{"compound": "Co₂Nb₂Rh", "space_group": "P4/mbm", "method": "HSE06", "density of states within about 0.4 eV of the Fermi level [states/eV per atom]": 0.497}
{"compound": "δ′-NbN", "space_group": "P63/mmc", "system": "Cu substituting for Nb, 1 in 18", "method": "r²SCAN", "density of states within about 0.4 eV of the Fermi level [states/eV per atom]": 0.239}
{"compound": "Ti5Ga2N3", "space_group": "R-3m", "system": "Hf substituting for Ti (site 1 of 3), 6.67% Hf", "method": "PBEsol", "density of states within about 0.4 eV of the Fermi level [states/eV per atom]": 0.458}
{"compound": "MoNb₄S₁₀", "space_group": "R3m", "system": "neutral niobium vacancy (site 3 of 4), periodic cell with 45 atoms", "method": "r2SCAN+D3(BJ)-ATM", "density of states within about 0.4 eV of the Fermi level [states/eV per atom]": 0.471}
{"compound": "CCr₂NNi", "space_group": "Cmc2₁", "method": "PBEsol", "density of states within about 0.4 eV of the Fermi level [states/eV per atom]": 0.765}
{"compound": "cubic BaFeO₃", "method": "LDA", "density of states within about 0.4 eV of the Fermi level [states/eV per atom]": 0.281, "spin polarisation near the Fermi level [%]": -21.61, "largest spin moment on one atom [μB]": 2.826}
{"compound": "Ni₄Pd₄Pt", "space_group": "I4/mmm", "system": "neutral nickel vacancy, periodic cell with 27 atoms", "method": "r2SCAN+rVV10", "density of states within about 0.4 eV of the Fermi level [states/eV per atom]": 0.995, "spin polarisation near the Fermi level [%]": -65.60, "net spin moment of the cell [μB]": 15.65, "largest spin moment on one atom [μB]": 1.097}
{"compound": "Si₂Ta", "space_group": "P3₁12", "system": "niobium substitutional on silicon, substituted fraction x = 1/18", "method": "r²SCAN", "density of states within about 0.4 eV of the Fermi level [states/eV per atom]": 0.317}
{"compound": "Ag₂Cu₃Pd₄", "space_group": "C2/m", "method": "PBEsol", "density of states within about 0.4 eV of the Fermi level [states/eV per atom]": 0.570}
{"compound": "CoGePtSi", "space_group": "Pmc2₁", "method": "HSE06", "density of states within about 0.4 eV of the Fermi level [states/eV per atom]": 0.137}
{"compound": "Ca₅SbZn₂", "space_group": "Fmmm", "system": "neutral zinc vacancy (site 1 of 2), periodic cell with 32 atoms", "method": "r2SCAN+SOC", "density of states within about 0.4 eV of the Fermi level [states/eV per atom]": 0.788}
{"compound": "NbO₈Ti₃", "space_group": "Pmm2", "system": "chlorine substitutional on oxygen (site 2 of 6), substituted fraction x = 1/16", "method": "r²SCAN", "density of states within about 0.4 eV of the Fermi level [states/eV per atom]": 0.394}
{"compound": "Al₂In₂N₃Sb", "space_group": "Pm", "system": "silicon substitutional on nitrogen (site 3 of 6), substituted fraction x = 1/12", "method": "r2SCAN+D3(BJ)", "density of states within about 0.4 eV of the Fermi level [states/eV per atom]": 0.116}
{"compound": "MoV", "space_group": "Pm3̄m", "system": "hafnium substitutional on vanadium, substituted fraction x = 1/16", "method": "HSE06", "density of states within about 0.4 eV of the Fermi level [states/eV per atom]": 0.692}
{"compound": "Se₅Ti₃", "space_group": "P1̄", "method": "GFN1-xTB (tight binding)", "density of states within about 0.4 eV of the Fermi level [states/eV per atom]": 2.488}
{"compound": "FeMoV₆", "space_group": "Pm3̄", "method": "HSE06", "density of states within about 0.4 eV of the Fermi level [states/eV per atom]": 0.792}
{"compound": "Hf₅N₆Ti", "space_group": "P6̄m2", "system": "neutral titanium vacancy, periodic cell with 48 atoms", "method": "HSE06", "density of states within about 0.4 eV of the Fermi level [states/eV per atom]": 0.205}
{"compound": "hexagonal close-packed Ru", "system": "silver substitutional, x_Ag = 6.25%", "method": "HSE06", "density of states within about 0.4 eV of the Fermi level [states/eV per atom]": 0.726}
{"compound": "MoSi₃Ti₄", "space_group": "Cmmm", "system": "neutral oxygen interstitial defect, periodic cell with 32 atoms", "method": "HSE06", "density of states within about 0.4 eV of the Fermi level [states/eV per atom]": 0.538}
{"compound": "HfTiAg2", "space_group": "P4mm", "method": "PBEsol", "density of states within about 0.4 eV of the Fermi level [states/eV per atom]": 0.567}
{"compound": "N₅Nb₇Ta", "space_group": "Amm2", "system": "neutral niobium vacancy (site 4 of 4), periodic cell with 26 atoms", "method": "HSE06", "density of states within about 0.4 eV of the Fermi level [states/eV per atom]": 0.337}
{"compound": "BNi₃", "space_group": "P1", "method": "PBEsol", "density of states within about 0.4 eV of the Fermi level [states/eV per atom]": 0.863}
{"compound": "Pt₉YZr₂", "space_group": "P4/mmm", "system": "neutral platinum vacancy (site 3 of 4), periodic cell with 24 atoms", "method": "vdW-DF2", "remark": "doubtful: the result may owe much to the strain of another method's geometry", "density of states within about 0.4 eV of the Fermi level [states/eV per atom]": 0.346}
{"compound": "HfInZr₆", "space_group": "P4/mmm", "system": "neutral interstitial indium, periodic cell with 32 atoms", "method": "TM", "density of states within about 0.4 eV of the Fermi level [states/eV per atom]": 1.157}